Within r²SCAN and r²SCAN+rVV10, YLaSe$_3$ (space group Pnma, No. 62) is found to have an electronic permittivity of 8.02, an ionic permittivity of 10.5, a refractive index of 2.83, a birefringence of 0.038, a reflectance below the gap of 0.229 and an electronic polarisability of 21.9 Å³ per formula unit.
YGeF7 (space group P21/c) was studied in r²SCAN, where its electronic permittivity equals 2.19, its ionic permittivity equals 4.35, its refractive index equals 1.48, its birefringence equals 0.009, its reflectance below the gap equals 0.038 and its electronic polarisability equals 7.96 Å³ per formula unit.
Within r²SCAN and r²SCAN+rVV10, In$_2$Ag$_2$Te$_3$Se (space group C2, No. 5) is found to have an electronic permittivity of 9.49, an ionic permittivity of 2.59, a refractive index of 3.08, a birefringence of 0.056, a reflectance below the gap of 0.260 and an electronic polarisability of 45.0 Å³ per formula unit.
Within HSE, ScLu$_{15}$O$_{24}$ (space group C2, No. 5) is found to have an electronic permittivity of 3.65, a refractive index of 1.91, a birefringence of 0.002, a reflectance below the gap of 0.098 and an electronic polarisability of 61.6 Å³ per formula unit.
Within r²SCAN, CuBeGaSe3 (space group Cm) is found to have an electronic permittivity of 7.68, an ionic permittivity of 2.31, a refractive index of 2.77, a birefringence of 0.077, a reflectance below the gap of 0.221 and an electronic polarisability of 19.9 Å³ per formula unit.
Within r²SCAN and HSE06, Lu$_{13}$Gd$_3$O$_{24}$ (space group C2, No. 5) is found to have an electronic permittivity of 3.66, an ionic permittivity of 9.11, a refractive index of 1.91, a birefringence of 0.002, a reflectance below the gap of 0.098 and an electronic polarisability of 63.8 Å³ per formula unit.
Mg$_2$BiYO$_6$ (space group R3, No. 146) was studied in HSE, where its electronic permittivity equals 3.94, its refractive index equals 1.98, its birefringence equals 0.049, its reflectance below the gap equals 0.109 and its electronic polarisability equals 14.4 Å³ per formula unit.
Within r²SCAN, Re$_2$La$_3$O$_9$ (space group P-1, No. 2) is found to have an electronic permittivity of 6.10, an ionic permittivity of 19.3, a refractive index of 2.47, a birefringence of 0.219, a reflectance below the gap of 0.180 and an electronic polarisability of 29.3 Å³ per formula unit.
Within r²SCAN, CaSiN$_2$ (calcium silicon nitride) (space group I-42d, No. 122) is found to have an electronic permittivity of 4.64, an ionic permittivity of 9.74, a refractive index of 2.15, a birefringence of 0.032, a reflectance below the gap of 0.134 and an electronic polarisability of 6.27 Å³ per formula unit.
La3ScAl2O9 (space group P-3m1) was studied in r²SCAN (remark: has imaginary modes), where its electronic permittivity equals 4.70, its refractive index equals 2.17, its birefringence equals 0.004, its reflectance below the gap equals 0.136, its electronic polarisability equals 22.9 Å³ per formula unit and its highest polar longitudinal frequency equals 798 cm-1.
Within HSE, RbBrF$_6$ (rubidium hexafluorobromate) (space group R-3m, No. 166) is found to have an electronic permittivity of 2.32, a refractive index of 1.52, a birefringence of 0.031, a reflectance below the gap of 0.043 and an electronic polarisability of 9.61 Å³ per formula unit.
V$_4$SrK$_2$O$_{12}$ (space group P4/nbm, No. 125) was studied in r²SCAN, where its electronic permittivity equals 3.08, its ionic permittivity equals 5.13, its refractive index equals 1.76, its birefringence equals 0.094, its reflectance below the gap equals 0.075 and its electronic polarisability equals 31.0 Å³ per formula unit.
Within HSE, Cu3N (space group Pm-3m) is found to have an electronic permittivity of 8.44, a refractive index of 2.91, a birefringence of 0.000, a reflectance below the gap of 0.238 and an electronic polarisability of 9.24 Å³ per formula unit.
Measurements on CaZn(AsO4)(OH) (P212121) find a refractive index of 1.759 (austinite, at 589 nm, least principal value). Within HSE, austinite (calcium zinc arsenate hydroxide) is found to have an electronic permittivity of 3.10, a refractive index of 1.76, a birefringence of 0.026, a reflectance below the gap of 0.076 and an electronic polarisability of 9.85 Å³ per formula unit.
Experimentally, KCN (cubic, Fm-3m) has a refractive index of 1.41 (at 589 nm). Within r²SCAN, KCN (potassium cyanide) (space group Pmmn, No. 59) is found to have an electronic permittivity of 2.03, an ionic permittivity of 2.41, a refractive index of 1.42, a birefringence of 0.102, a reflectance below the gap of 0.031 and an electronic polarisability of 4.12 Å³ per formula unit.
BiMgO$_5$As (space group P-1, No. 2) was studied in r²SCAN, where its electronic permittivity equals 3.83, its ionic permittivity equals 8.77, its refractive index equals 1.96, its birefringence equals 0.152, its reflectance below the gap equals 0.105 and its electronic polarisability equals 12.3 Å³ per formula unit.